Computed values

Task: estimate the optB88-vdW//rev-vdW-DF2 result for Si₃H₈* → SiH₃SiHSiH₃* + H* on Cl-precovered, Si-terminated NbSi₂(10-12) (9.1 Cl/nm²) (1.53 nm² of surface per periodic cell) (remark: not checked against measurements; the surface itself rearranges; an adsorbed state may be short-lived; it may split as it lands; the layer rearranges into a lower form than its reference; the layer rearranges into a higher form than its reference, and a lower one may exist; the layer has a lower arrangement that the search missed; the search may have missed a lower arrangement of the layer; may include a further rebuilding of the surface).
Answer: reaction energy (each species adsorbed separately) 0.25 eV

Q: What does r2SCAN on PBEsol geometries give for boron atoms inserted at random interstitial positions in Al₃Sc [No. 221] (N_defects/N_sites = 2.9/100)?
A: The density of states at the Fermi level is 0.30 states/(eV atom).

Task: estimate the PBE0-D3(BJ)//ωB97X-D3(BJ) result for the product complex of the gas-phase protolysis Ta((CH3)3CN)(N(CH3)2)3 + N2H4 → Ta((CH3)3CN)(N(CH3)2)2(NH2NH) + HN(CH3)2 (spin-zero state) (remark: not checked against measurements).
Answer: enthalpy at 298 K relative to the separated reactants -63.5 kJ/mol

Q: What does PBEsol ΔSCF on r2SCAN+rVV10 geometries give for a Cl atom (bonded to 2 Hf of the surface) of reacted SiCl4 (split into Cl3Si (on Hf and O) and Cl (on Hf)) on bare (001) surface of monoclinic HfO₂ (0.95 nm⁻² coverage) (remark: not checked against measurements; the surface is metastable, as it has a lower form; includes a rearrangement of the slab; other products may be lower)?
A: The core-level Cl 2p3/2 binding-energy shift (relative to Cl bonded to Si in gaseous SiCl4) is -1.98 eV.